r2SCAN meta-GGA run on orthorhombic scandium aluminum carbide (ScAlC) (Cmcm, No. 63) finished: formation energy from the elements = -0.60 eV per atom